{"formula": "C₄H₈Cl₂GeO₂", "sg": "C2/c", "case": "electron carriers", "xc": "HSE06 + SOC", "Seebeck coefficient at 600 K and a carrier concentration of 1e+18 cm⁻³ [μV/K]": -709, "Seebeck coefficient at 600 K and a carrier concentration of 1e+19 cm⁻³ [μV/K]": -511, "Seebeck coefficient at 600 K and a carrier concentration of 1e+20 cm⁻³ [μV/K]": -315, "Seebeck coefficient at 600 K and a carrier concentration of 1e+21 cm⁻³ [μV/K]": -133}
{"formula": "H1 La2 Li1 O3", "sg": "Immm", "case": "holes", "xc": "HSE06 + SOC", "Seebeck coefficient at 600 K and a carrier concentration of 1e+18 cm⁻³ [μV/K]": 632, "Seebeck coefficient at 600 K and a carrier concentration of 1e+19 cm⁻³ [μV/K]": 434, "Seebeck coefficient at 600 K and a carrier concentration of 1e+20 cm⁻³ [μV/K]": 236, "Seebeck coefficient at 600 K and a carrier concentration of 1e+21 cm⁻³ [μV/K]": 59}